crystal; symmetry; system; functional; remark; result
titanium ditelluride/ML platinum disulfide contact; -; -; r²SCAN+rVV10; -; "unrelaxed work of adhesion 0.261 J m-2; out-of-plane spacing between the 2D layer and the electrode 3.46 Å; contact work function 5.00 eV; ΔE_vac on adding the sheet 0.0961 eV"
Fm-3m ThO2(111) on P-3m1 MgAl2C2(0001); -; -; r²SCAN+rVV10; -; "work of separation W_sep 0.756 J m-2; shortest interfacial contact distance 1.94 Å; interfacial dipole shift -1.10 eV"
InxGa1−xAs (x = 0.5625)/In0.625Al0.25Ga0.125As heterostructure (substrate: InAs(001)); -; -; HSE06 + SOC; -; "CBO (In0.625Al0.25Ga0.125As relative to In0.5625Ga0.4375As) 0.231 eV; VBO (In0.5625Ga0.4375As relative to In0.625Al0.25Ga0.125As) 0.182 eV; calculated energy gap of In0.5625Ga0.4375As 0.208 eV; calculated energy gap of In0.625Al0.25Ga0.125As 0.620 eV"
Mn5Ge3; P63/mcm; (10-12) surface; DFT-r2SCAN; -; specific surface energy 1.15 J m-2
α-BaCu2Se2(101) deposited on tetragonal lanthanum oxytelluride (101); -; -; r²SCAN+rVV10; -; "work of separation W_sep 0.960 J m-2; shortest interfacial contact distance 2.56 Å; interfacial dipole shift 2.29 eV"
film of tetragonal tin monoxide (001) on orthorhombic potassium triselenide (010); -; -; r²SCAN+rVV10 with HSE06 band edges; -; "VBO (SnO relative to K2Se3) 1.15 eV; CBO (SnO relative to K2Se3) -0.0903 eV"
P-3m1 CaMg2As2(0001) on Fd-3m Si(111), fit 2; -; -; r²SCAN+rVV10 with HSE06 band edges; -; "VBO (CaMg2As2 relative to Si) -0.239 eV; CBO (CaMg2As2 relative to Si) 0.488 eV"
tetragonal InGaSb2(100) [zincblende (110)] deposited on rhombohedral SnSb2Te4(0001); -; -; r²SCAN+rVV10; -; "work of separation W_sep 0.228 J m-2; shortest interfacial contact distance 3.34 Å; interfacial dipole shift 0.0392 eV"
tetragonal diplatinum silicide (100) deposited on monoclinic aluminum niobate (001); -; -; r²SCAN+rVV10; -; "shortest interfacial contact distance 1.84 Å; interfacial dipole shift 1.04 eV"
A15 Nb3Sb; -; -; DFT-r2SCAN; -; ΔH_f -0.36 eV/atom
Bi3Nb on amorphous Al2O3; -; -; DFT-r2SCAN; "a learned potential made the glass; this method failed a lab check: effective work function on HfO₂"; effective workfunction Φ_eff 4.21 eV
Fm-3m Pd(111) on P42/mnm SnO2(101), fit 2; -; -; r²SCAN+rVV10; -; "shortest interfacial contact distance 2.04 Å; interfacial dipole shift -0.995 eV"
bilayer with zirconium nitride chloride on top of WSi2N4; -; -; HSE06 with r²SCAN's spin-orbit shift; -; "calculated energy gap of WSi2N4 2.73 eV; calculated energy gap of ZrNCl 2.88 eV"
Cu alloyed with Cd (T = 550 K); -; -; DFT-r2SCAN; -; "grain-boundary segregation free energy ΔG_seg -0.513 eV; E_seg at the most stable site -0.812 eV; volume change per solute atom 8.48 Å³"
B2 TmTl(111) deposited on orthorhombic silver sulfate (001); -; -; r²SCAN+rVV10; this method failed a lab check: work of separation; work of separation W_sep 3.07 J m-2
cubic iridium(100)/cubic cobalt chromite (100) interface; -; -; r²SCAN+rVV10 with HSE06 band edges; this method failed a lab check: a barrier's change between two metals on one substrate; "electron Schottky barrier 1.67 eV; hole Schottky barrier 2.18 eV"
α-W(111)/cubic thorium dioxide (111) interface; -; -; r²SCAN+rVV10 with HSE06 band edges; this method failed a lab check: a barrier's change between two metals on one substrate; "electron Schottky barrier 1.54 eV; hole Schottky barrier 4.49 eV"
a-Al2Ti2O7/4H-SiC; -; -; r²SCAN with hybrid band edges; a learned potential made the glass; VBO (4H-SiC relative to Al2Ti2O7) 2.45 eV
Fm-3m Rh(111) on Fm-3m Cu(111), fit 4; -; -; r²SCAN+rVV10; -; "work of separation W_sep 3.89 J m-2; shortest interfacial contact distance 2.43 Å; Φ(Rh) − Φ(Cu) 0.334 eV"
P63/mmc InSe(0001) on I41/amd ScVO4(100); -; -; r²SCAN+rVV10; -; "work of separation W_sep 0.251 J m-2; shortest interfacial contact distance 3.18 Å; interfacial dipole shift 0.0840 eV"
osmium(0001)/ζ-Fe2N-structured dimolybdenum carbide (111); -; -; r²SCAN+rVV10; -; "work of separation W_sep 4.20 J m-2; adhesion energy W_ad (capped at twice the metal's surface energy) 4.20 J m-2; equilibrium contact angle 81.2 degrees; vertical distance across the interface 1.76 Å"
rhombohedral KDyS2(10-11) deposited on rhombohedral antimony telluride (0001); -; -; r²SCAN+rVV10; -; "work of separation W_sep 0.230 J m-2; shortest interfacial contact distance 3.30 Å; interfacial dipole shift -0.715 eV"
K(110) on HfO2(−111) (baddeleyite structure); -; -; r²SCAN+rVV10; this method failed a lab check: a work of adhesion's change between two substrates; "work of separation W_sep 0.490 J m-2; adhesion energy W_ad (capped at twice the metal's surface energy) 0.265 J m-2; equilibrium contact angle 0 degrees"
C2/m AlWO4(20-1) on I-42d CuInSe2(101); -; -; r²SCAN+rVV10 with HSE06 band edges; -; "VBO (AlWO4 relative to CuInSe2) -1.45 eV; CBO (AlWO4 relative to CuInSe2) 0.140 eV"
GeBi2Te4 on GaS; -; -; HSE06 with r²SCAN's spin-orbit shift; -; calculated energy gap of GaS 3.30 eV
Fm-3m CoSi2(111) on I4/m Ga2Te5(101); -; -; r²SCAN+rVV10 with HSE06 band edges; this method failed a lab check: a barrier's change between two metals on one substrate; "electron Schottky barrier 0.505 eV; hole Schottky barrier 0.990 eV"
rhombohedral barium titanate (11-20) deposited on stannite-type silver zinc tin sulfide (001), lattice match 2; -; -; r²SCAN+rVV10; -; "work of separation W_sep 0.573 J m-2; shortest interfacial contact distance 2.20 Å"
film of monoclinic hafnium trisulfide (001) on B1 potassium fluoride (100); -; -; r²SCAN+rVV10 with HSE06 band edges; -; "VBO (HfS3 relative to KF) 1.33 eV; CBO (HfS3 relative to KF) -5.14 eV"
film of γ-KNO3(11-20) on cubic cadmium telluride (110); -; -; r²SCAN+rVV10 with HSE06 band edges; -; "VBO (KNO3 relative to CdTe) -3.41 eV; CBO (KNO3 relative to CdTe) 0.357 eV"
TaNi2Al5; I4/mmm; -; DFT-r2SCAN; -; "work of adhesion W_ad on Ru(0001) (r2SCAN) 4.33 J m-2; specific interfacial energy in contact with ruthenium (0001) using the r2SCAN functional 0.03 J m-2; W_ad/W_coh with Ru(0001) (r2SCAN) 0.77"
face-centered cubic palladium(100)/orthorhombic zinc orthostannate (001) [spinel (100)] interface; -; -; r²SCAN+rVV10 with HSE06 band edges; this method failed a lab check: a barrier's change between two metals on one substrate; "electron Schottky barrier 0.612 eV; hole Schottky barrier 2.20 eV"
Fm-3m SrS(100) on Pnma YF3(010); -; -; r²SCAN+rVV10 with HSE06 band edges; -; "VBO (SrS relative to YF3) 5.52 eV; CBO (SrS relative to YF3) -1.38 eV"